Calculated properties

| Compound | Space group | Case | Theory | Remark | Result |
|---|---|---|---|---|---|
| orthorhombic bismuth orthovanadate | - | (010) facet, slab thickness = 17.8 Å | LDA | - | ionization energy 7.8 eV |
| Al1 In2 Pd1 Rh2 Zr3 | Amm2 | - | r²SCAN | - | formation energy from the elements -0.8 eV/atom |
| Cu6 Pt1 Zn1 | P-6m2 | cadmium dopant on a copper site (CdCu) (site 1 of 2), 1 in every 18 substituted | r²SCAN | - | mean density of states in a window of roughly ±0.4 eV centred on E_F 0.335 states/eV per atom |
| C3 Mo2 Nb1 W3 | P3m1 | vanadium dopant on a niobium site, 1 in every 4 substituted | MACE-MPA-0 (machine-learned potential) | - | substitution energy -0.1 eV |
| Cd2 Mg2 S3 Se1 | P3m1 | indium dopant on a cadmium site (InCd) (next to 1 S and 3 Se), 1 in every 8 substituted | HSE | doubtful: it includes the strain energy of another functional's geometry | substitution energy 1.4 eV |
| As1 K2 Pb2 Sb1 | P3m1 | (11-20) facet, slab thickness = 4.4 Å | r²SCAN | - | ionization energy 2.6 eV |
| InGa2Sb3 | Cmc21 | (110) surface, 8.6 Å film | r²SCAN | - | electron affinity (EA) 3.7 eV |
| Au3Zn | P-6m2 | Ga substituting for Zn, 1 in 9 | HSE | doubtful | mean density of states in a window of roughly ±0.4 eV centred on E_F 0.300 states/eV per atom |
| Ca1 H1 P1 Zn1 | P6₃mc | (11-20) facet, slab thickness = 6.0 Å | r²SCAN | - | electron affinity (EA) 3.0 eV |
| Pd9 Sb2 Zr1 | P4/mmm | neutral palladium vacancy (VPd) (site 1 of 4), 24-atom supercell, elemental reference states | SOGGA11 | - | defect formation energy 1.8 eV |
| Bi1 Ga1 Sb2 Te6 | P1 | free-standing 2D crystal, 2-layer stack | HSE | doubtful: this k-mesh is coarse for a metal | electron affinity (EA) 4.5 eV |
| Ag1 Hf1 Hg1 Ti1 | Cmm2 | - | TM | - | V/N 19 Å3/atom |
| D0c Pt₃Al | - | palladium dopant on an aluminum site (PdAl), 1 in every 8 substituted | GGA-PBEsol | - | mean density of states in a window of roughly ±0.4 eV centred on E_F 0.743 states/eV per atom |
| strontium selenite | Pnma | (100) facet, slab thickness = 12.5 Å | vdW-DF-cx | - | electron affinity (EA) 1.5 eV |
| Mn7P4 | P-6m2 | - | OFR2 | - | mean density of states in a window of roughly ±0.4 eV centred on E_F 0.685 states/eV per atom; spin polarisation of the electronic states near the Fermi level -20.80 %; maximum atom-resolved spin moment 3.674 μB |
| Hf1 Ti1 Zn2 | Fm-3m | neutral hafnium vacancy (VHf), 32-atom supercell, elemental reference states | MS-B86bl | doubtful: it includes the strain energy of another functional's geometry | defect formation energy 1.9 eV |
| Al2 Mo1 O6 | P4₂/mnm | (100) facet, slab thickness = 9.0 Å | LAK | - | electron affinity (EA) 6.6 eV |
| hexagonal tungsten silicide | P6₂22 | tellurium dopant on a tungsten site (TeW), 1 in every 9 substituted | HSE | doubtful: it includes the strain energy of another functional's geometry | substitution energy 7.1 eV |
| Cu1 Pt5 | C2/m | (110) facet, slab thickness = 8.0 Å | r²SCAN | - | work function Φ 5.3 eV |
| La2PdCuGe2 | P-6m2 | (11-20) surface, 8.6 Å film | r²SCAN+SOC | - | mean density of states in a window of roughly ±0.2 eV centred on E_F 0.802 states/eV per atom |
| Hg4 S1 Te6 Zn3 | Cm | - | PET-MAD-S 1.6 (machine-learned potential) | - | bulk modulus B 44 GPa |
| Hf2 N3 Ti2 | C2/m | (001) facet, slab thickness = 15.2 Å | optB88-vdW | - | work function Φ 3.1 eV |
| F1 Nb1 O3 Rb2 | - | (100)-oriented film, ca. 10 Å thick, outermost rubidium exchanged for sodium | r²SCAN | - | electron affinity (EA) 3.6 eV |
| Ca1 Cu1 Ga1 Pd1 | R3m | (11-20) facet, slab thickness = 12.8 Å | GGA-PBEsol | - | surface energy 1.2 J/m^2 |